Computed values

crystal  space group  theory  remark  magnetization M [μ_B/atom]
triclinic Fe2V2O7  P-1  r2SCAN  -  0.73
tetragonal CsAgCl2  I4/mcm  r2SCAN  -  0.00
rhombohedral Rb2CuMo2Br9  R3m  r2SCAN  -  0.00
monoclinic NaBS2O8  P2/c  r2SCAN+rVV10  -  0.00
orthorhombic FeNiPt  Imm2  r2SCAN  -  1.39
tetragonal CaTcAsH  P4/nmm  r2SCAN  the magnetic order is undecided  0.17
Li5AuSb2  R-3m  r2SCAN+rVV10  -  0.00
α-SnO  P4/nmm  PBE  -  0.00
PoTe2  P-3m1  r2SCAN+rVV10  -  0.00
orthorhombic Ca2Rh5B4  Fmmm  PBE  -  0.00
cubic Ta3WC4  Pm-3m  r2SCAN  -  0.00
MnP2O6  I-42m  r2SCAN  -  0.00
tetragonal AcRu2Ge2  I4/mmm  r2SCAN  -  0.00
orthorhombic MnAlF5  Cmcm  r2SCAN+rVV10  -  0.00
tetragonal Ag5(PO4)Te  P4/nmm  r2SCAN+rVV10  -  0.00
orthorhombic CdGeSeBr2  Cmcm  r2SCAN+rVV10  -  0.00
MgPt3  Pm-3m  r2SCAN  -  0.00
YAgB4S8  C2  r2SCAN  -  0.00
tetragonal UAs2  P4/nmm  PBE  -  0.00
orthorhombic Rb2TiIrO6  Cmc21  r2SCAN  -  0.00
tetragonal CaHfNi4Si4  P4/mmm  r2SCAN  -  0.00
rhombohedral HgNi3SbO8  R-3m  r2SCAN+U  the magnetic order is undecided  0.08
tetragonal HeMnF3  I4/mcm  r2SCAN+U  -  0.80
tetragonal LiFeCrF6  P42nm  PBE  -  0.11
EuMgIn3  I-4m2  PBE  -  1.41
triclinic CsAs2F7  P-1  r2SCAN  -  0.00
orthorhombic RbAlGe2O6  Cmcm  r2SCAN+rVV10  -  0.00
hexagonal PbS  P63/mmc  r2SCAN+rVV10  -  0.00
trigonal Cs3Sc2Br9  P-3m1  PBE  -  0.00
rhombohedral LuInO3  R-3  HSE06  -  0.00
tetragonal Ba2PbTeO6  I4/m  HSE06  -  0.00
hexagonal KZnP  P63/mmc  r2SCAN  -  0.00